clean Ge(111)-2×2 with adatoms, reaction In(CH3)3(g) → In(CH3)2* + CH3* (dissociative adsorption; In(CH3)2 goes to the Ge rest atom and CH3 to the Ge adatom) at an adatom and the nearest rest atom (bare Ge and bare Ge), 1.66 nm² cell / r2SCAN+rVV10 / d_In-Ge (new bond, final state): 2.63 Å / d_C-Ge (new bond, final state): 1.98 Å